| Crystal | Symmetry | Functional | Result |
|---|---|---|---|
| ScCu3 | Pm-3n | r2SCAN | interband ε2 at 3 eV 11; interband ε2 at 5 eV 11 |
| Sr2Pd4ZnSb3 | P-4m2 | r2SCAN | interband ε2 at 0.5 eV 53; interband ε2 at 0.75 eV 24; interband ε2 at 1 eV 21; interband ε2 at 1.25 eV 22; interband ε2 at 1.5 eV 19; interband ε2 at 2 eV 11 |
| Ca2Pd3Pt | R-3m | r2SCAN | interband ε2 at 3 eV 10; interband ε2 at 5 eV 4.6 |
| Ca3Cu7Ge4 | Imm2 | r2SCAN | interband ε2 at 3 eV 12; interband ε2 at 5 eV 6.8 |
| Ba5Mg4Ag | P4/mmm | r2SCAN | interband ε2 at 3 eV 7.6; interband ε2 at 5 eV 2.7 |
| ScAl8 | I4/mmm | r2SCAN | interband ε2 at 0.5 eV 201; interband ε2 at 0.75 eV 129; interband ε2 at 1 eV 91; interband ε2 at 1.25 eV 66; interband ε2 at 1.5 eV 50; interband ε2 at 2 eV 34 |
| Ti8PdZn3 | P4/mmm | r2SCAN | interband ε2 at 0.5 eV 39; interband ε2 at 0.75 eV 22; interband ε2 at 1 eV 32; interband ε2 at 1.25 eV 32; interband ε2 at 1.5 eV 31; interband ε2 at 2 eV 28 |
| NdPdP | P6_3/mmc | r2SCAN | interband ε2 at 0.5 eV 2.8; interband ε2 at 0.75 eV 2.3; interband ε2 at 1 eV 2.5; interband ε2 at 1.25 eV 8.5; interband ε2 at 1.5 eV 29; interband ε2 at 2 eV 18 |
| Mg4FeRh5 | P4/mmm | r2SCAN | interband ε2 at 0.5 eV 55; interband ε2 at 0.75 eV 43; interband ε2 at 1 eV 24; interband ε2 at 1.25 eV 17; interband ε2 at 1.5 eV 18; interband ε2 at 2 eV 16 |
| Pr2Ga | Pnma | r2SCAN | interband ε2 at 3 eV 15; interband ε2 at 5 eV 5.7 |
| Sr4LaSe5 | I4/mmm | r2SCAN+rVV10 | interband ε2 at 0.5 eV 0.16; interband ε2 at 0.75 eV 11; interband ε2 at 1 eV 2.2; interband ε2 at 1.25 eV 0.91; interband ε2 at 1.5 eV 1.8; interband ε2 at 2 eV 0.46 |
| L21 YCu2In | - | r2SCAN | interband ε2 at 3 eV 13; interband ε2 at 5 eV 8.6 |
| ZrAuZn4 | P6/mmm | r2SCAN | interband ε2 at 3 eV 11; interband ε2 at 5 eV 12 |
| Y6AgZn5 | Cmmm | r2SCAN | interband ε2 at 0.5 eV 34; interband ε2 at 0.75 eV 17; interband ε2 at 1 eV 16; interband ε2 at 1.25 eV 18; interband ε2 at 1.5 eV 18; interband ε2 at 2 eV 15 |
| Sr2LaSi4 | Immm | r2SCAN | interband ε2 at 0.5 eV 31; interband ε2 at 0.75 eV 35; interband ε2 at 1 eV 23; interband ε2 at 1.25 eV 19; interband ε2 at 1.5 eV 14; interband ε2 at 2 eV 7.5 |
| AgAu3Zn2 | Cmmm | r2SCAN | interband ε2 at 3 eV 6.9; interband ε2 at 5 eV 4.0 |
| ZrTi2Pt9 | P4/mmm | r2SCAN | interband ε2 at 3 eV 35; interband ε2 at 5 eV 8.6 |
| ZrNiPdGa | F-43m | r2SCAN | interband ε2 at 3 eV 12; interband ε2 at 5 eV 11 |
| Hf2Ni9Ge | P4/mmm | r2SCAN | interband ε2 at 0.5 eV 16; interband ε2 at 0.75 eV 30; interband ε2 at 1 eV 44; interband ε2 at 1.25 eV 41; interband ε2 at 1.5 eV 52; interband ε2 at 2 eV 32 |
| Y6MgIn | P4/mmm | r2SCAN | interband ε2 at 0.5 eV 52; interband ε2 at 0.75 eV 42; interband ε2 at 1 eV 34; interband ε2 at 1.25 eV 28; interband ε2 at 1.5 eV 24; interband ε2 at 2 eV 13 |
| La4Pd12Al | Im-3m | r2SCAN | interband ε2 at 0.5 eV 37; interband ε2 at 0.75 eV 26; interband ε2 at 1 eV 29; interband ε2 at 1.25 eV 23; interband ε2 at 1.5 eV 18; interband ε2 at 2 eV 16 |
| ordered Ta0.5Nb0.5C | R-3m | r2SCAN | interband ε2 at 3 eV 7.1; interband ε2 at 5 eV 13 |
| CoNi2Rh | I-4m2 | r2SCAN | interband ε2 at 3 eV 15; interband ε2 at 5 eV 5.3 |
| V4ZnInC2 | P-6m2 | r2SCAN | interband ε2 at 3 eV 16; interband ε2 at 5 eV 13 |
| LaAu2Zn | Cmcm | r2SCAN | interband ε2 at 3 eV 5.9; interband ε2 at 5 eV 7.1 |
| Hf2VCo3 | R-3m | r2SCAN | interband ε2 at 0.5 eV 49; interband ε2 at 0.75 eV 45; interband ε2 at 1 eV 43; interband ε2 at 1.25 eV 38; interband ε2 at 1.5 eV 32; interband ε2 at 2 eV 29 |
| BaCa4Ge3 | P4/mmm | r2SCAN | interband ε2 at 3 eV 12; interband ε2 at 5 eV 6.2 |
| PtTe2 | Pnma | r2SCAN+rVV10 | interband ε2 at 0.5 eV 64; interband ε2 at 0.75 eV 47; interband ε2 at 1 eV 33; interband ε2 at 1.25 eV 29; interband ε2 at 1.5 eV 32; interband ε2 at 2 eV 26 |
| CaPt2Zn9 | I4_1/amd | r2SCAN | interband ε2 at 0.5 eV 143; interband ε2 at 0.75 eV 82; interband ε2 at 1 eV 49; interband ε2 at 1.25 eV 28; interband ε2 at 1.5 eV 22; interband ε2 at 2 eV 18 |
| Cs3Ag2PdBr9 | P-3m1 | r2SCAN+rVV10 | interband ε2 at 3 eV 0.73; interband ε2 at 5 eV 1.3 |
| YScRh | P-62m | r2SCAN | interband ε2 at 0.5 eV 38; interband ε2 at 0.75 eV 21; interband ε2 at 1 eV 20; interband ε2 at 1.25 eV 25; interband ε2 at 1.5 eV 21; interband ε2 at 2 eV 13 |
| La2PtSi2 | C2/m | r2SCAN | interband ε2 at 0.5 eV 47; interband ε2 at 0.75 eV 32; interband ε2 at 1 eV 21; interband ε2 at 1.25 eV 17; interband ε2 at 1.5 eV 18; interband ε2 at 2 eV 17 |